Simulation summary

compound; space group; system; theory; IE (semilocal DFT) [eV]; CBM depth below vacuum (semi-local functional) [eV]; lab value
2H-SiC; P6₃mc; (101̄0) facet, against: water; r²SCAN+rVV10; 5.90; 3.31; "SiC (4H, P63mc): electron affinity = 3.8 eV (approximate value); SiC (cubic, F-43m): ionisation energy = 7 eV (photoemission threshold)"